Simulation summary

[r²SCAN+rVV10] Cl/InP(110) with 12.2 Cl atoms nm⁻² adsorbed on the originally clean surface, cell area 1.47 nm² (remark: a rebuilt layer, which a real surface needn't reach; this method missed its lab check on level shifts): E_VBM − E_vac for the upper half of the slab = -7.03 eV, LUMO level of the upper half of the slab relative to vacuum = -5.59 eV
[HSE06//r²SCAN+rVV10] F-substituted a-Al2O3 (initially bare, 2.7 O nm⁻² replaced, 2 F for each), cell area 1.11 nm² (remark: a rebuilt layer, which a real surface needn't reach; one patch of a glass that a learned potential made; the slab may be too thin): E_VBM − E_vac for the upper half of the slab = -9.51 eV, LUMO level of the upper half of the slab relative to vacuum = -3.11 eV
[r²SCAN+rVV10] otherwise bare amorphous HfO2 slab carrying 15.1 adsorbed HF per nm², cell area 1.20 nm² (remark: a rebuilt layer, which a real surface needn't reach; one patch of a glass that a learned potential made): E_VBM − E_vac for the upper half of the slab = -7.50 eV, LUMO level of the upper half of the slab relative to vacuum = -3.02 eV
[r²SCAN+rVV10] F-containing a-SiO2 after O → 2 F exchange at 4.1 O/nm² (rearranged structure), cell area 1.45 nm² (remark: a rebuilt layer, which a real surface needn't reach; one patch of a glass that a learned potential made): E_VBM − E_vac for the upper half of the slab = -9.39 eV, LUMO level of the upper half of the slab relative to vacuum = -2.48 eV
[r²SCAN+rVV10] restructured bare (010)-oriented beta-Ga2O3 surface after exchanging 0.7 × 10¹⁴ O atoms/cm² for 2 Cl apiece, cell area 1.37 nm² (remark: a rebuilt layer, which a real surface needn't reach): E_VBM − E_vac for the upper half of the slab = -6.83 eV, LUMO level of the upper half of the slab relative to vacuum = -4.67 eV
[r²SCAN+rVV10] hydroxylated bixbyite In2O3(111), with 3.4 bridging OH per nm², after replacing 0.6 OH per nm² by F, 1.78 nm² cell: E_VBM − E_vac for the upper half of the slab = -6.02 eV, LUMO level of the upper half of the slab relative to vacuum = -4.25 eV
[r²SCAN+rVV10] originally bare rutile-type SnO2(110) slab with 1.6 O nm⁻² removed and 2 Cl added in place of each, cell area 1.29 nm² (remark: sensitive to the slab's thickness): E_VBM − E_vac for the upper half of the slab = -7.92 eV, LUMO level of the upper half of the slab relative to vacuum = -6.04 eV
[HSE06//r²SCAN+rVV10] initially bare AlN(10-10), after replacing 1.1 N per nm² by 3 Cl each, 0.93 nm² cell: E_VBM − E_vac for the upper half of the slab = -7.71 eV, LUMO level of the upper half of the slab relative to vacuum = -3.21 eV
[HSE06//r²SCAN+rVV10] 5.5 HF per nm² adsorbed on hydroxylated wurtzite ZnO(0001) with 5.6 bridging OH per nm², cell area 1.08 nm² (remark: a rebuilt layer, which a real surface needn't reach; the polar slab has an unscreened field): E_VBM − E_vac for the upper half of the slab = -8.36 eV, LUMO level of the upper half of the slab relative to vacuum = -5.35 eV
[HSE06//r²SCAN+rVV10] reconstructed hydroxylated hexagonal La2O3(0001) (OH-terminated) with 5.0 OH/nm² replaced by Cl, cell area 1.20 nm² (remark: a rebuilt layer, which a real surface needn't reach): E_VBM − E_vac for the upper half of the slab = -7.30 eV, LUMO level of the upper half of the slab relative to vacuum = -2.22 eV
[r²SCAN+rVV10] initially bare GaAs(110), after adsorbing 2.2 HF per nm², 1.35 nm² cell (remark: this method missed its lab check on level shifts): E_VBM − E_vac for the upper half of the slab = -5.76 eV, LUMO level of the upper half of the slab relative to vacuum = -4.35 eV
[r²SCAN+rVV10] otherwise clean (10-10) surface of β-Si3N4 at an adsorbed HCl coverage of 1.5 nm⁻², cell area 1.32 nm² (remark: a rebuilt layer, which a real surface needn't reach): E_VBM − E_vac for the upper half of the slab = -5.36 eV, LUMO level of the upper half of the slab relative to vacuum = -2.98 eV
[r²SCAN+rVV10] Br-substituted a-InGaZnO4 (initially bare, 6.0 O nm⁻² replaced, 2 Br for each), cell area 1.16 nm² (remark: a rebuilt layer, which a real surface needn't reach; one patch of a glass that a learned potential made): E_VBM − E_vac for the upper half of the slab = -7.51 eV, LUMO level of the upper half of the slab relative to vacuum = -4.42 eV
[HSE06//r²SCAN+rVV10] 4H-SiC(0001), with one H on each top Si atom, after adsorbing 3.1 HCl per nm², cell area 0.98 nm² (remark: a rebuilt layer, which a real surface needn't reach; on the hexagonally stacked one of this polytype's two terraces; r2SCAN+rVV10 missed its lab check on level shifts): E_VBM − E_vac for the upper half of the slab = -7.28 eV, LUMO level of the upper half of the slab relative to vacuum = -3.56 eV
[HSE06//r²SCAN+rVV10] initially bare MgO(100) surface at HF coverage of 8.5 nm⁻², cell area 1.41 nm² (remark: a rebuilt layer, which a real surface needn't reach): E_VBM − E_vac for the upper half of the slab = -6.38 eV, LUMO level of the upper half of the slab relative to vacuum = -0.93 eV
[r²SCAN+rVV10] GaN(0001) with 75% of the surface Ga atoms terminated by OH and 25% by H2O, after replacement of 1.0 OH/nm² with F, cell area 1.05 nm² (remark: the polar slab has an unscreened field; the starting surface has a lower form): E_VBM − E_vac for the upper half of the slab = -6.70 eV, LUMO level of the upper half of the slab relative to vacuum = -3.22 eV
[r²SCAN+rVV10] reconstructed fluorinated rutile TiO2(110) surface bearing both bridging and terminal F, with 5.2 HF adsorbed per nm², cell area 1.15 nm² (remark: a rebuilt layer, which a real surface needn't reach; sensitive to the slab's thickness): E_VBM − E_vac for the upper half of the slab = -8.93 eV, LUMO level of the upper half of the slab relative to vacuum = -5.94 eV
[HSE06//r²SCAN+rVV10] initially bare Si0.5Ge0.5(100), with buckled dimers (p(2×2)), after adsorbing 9.8 F per nm², cell area 1.23 nm² (remark: a rebuilt layer, which a real surface needn't reach; one random arrangement of the alloy; r2SCAN+rVV10 missed its lab check on level shifts): E_VBM − E_vac for the upper half of the slab = -6.48 eV, LUMO level of the upper half of the slab relative to vacuum = -5.07 eV
[r²SCAN+rVV10] initially unpassivated, dimerized silicon (100) in the buckled p(2×2) structure, after adsorbing 1.7 bromine atoms per nm², cell area 1.18 nm² (remark: this method missed its lab check on level shifts): E_VBM − E_vac for the upper half of the slab = -5.56 eV, LUMO level of the upper half of the slab relative to vacuum = -5.01 eV